Calculated properties

Q: What does HSE06 give for a near-interface O vacancy complexed with 2 F atoms at a-SiO2/β-Ga2O3(-201) (depth 1.0 Å in β-Ga2O3 (from interface 1)) (remark: one site in one model; not checked against measurements)?
A: The binding energy (positive if bound) relative to 2 free F atoms (charge +1 before and after) is 8.29 eV, the binding energy (positive if bound) relative to 2 free F atoms (charge 0 before and after) is 10.83 eV, the binding energy (positive if bound) relative to 2 free F atoms (Fermi level at the VBM of β-Ga2O3) is 4.36 eV, the binding energy (positive if bound) relative to 2 free F atoms (Fermi level at mid-gap of β-Ga2O3) is 7.69 eV and the binding energy (positive if bound) relative to 2 free F atoms (Fermi level at the CBM of β-Ga2O3) is 10.83 eV.

Task: estimate the HISS result for an S vacancy with added 2 F near the interface of amorphous Al2O3 on monolayer MoS2 (1.5 Å into the monolayer MoS2 from interface 1) (remark: one site in one model; a broken-symmetry spin state; includes a wider rearrangement of the stack; its depth differs with its charge; not checked against measurements).
Answer: binding energy (positive if bound) relative to 2 free F atoms (charge -1 before and after) 7.65 eV